r²SCAN gives neutral antisite Ni on the Si sublattice (Ni(Si)) in CaF2-type nickel disilicide (24-atom cell) a DOS within ~0.4 eV of EF of 0.295 states/eV per atom. PBE gives MgCNi3 (R-3m) (remark: doubtful) a DOS within ~0.4 eV of EF of 0.688 states/eV per atom.